Computed values

With r2SCAN meta-GGA, we obtain for SrNa2SiS4 (P-42c) a crystal density of 2.324 g/cm3, an average nearest-neighbour interatomic distance of 2.444 Å, a unit-cell parameter a of 7.222 Å and a c-axis lattice parameter of 7.942 Å. In experiments on SrNa2SiS4 (trigonal, R3c), the density is 2.638 g/cm³ (calculated from lattice parameters).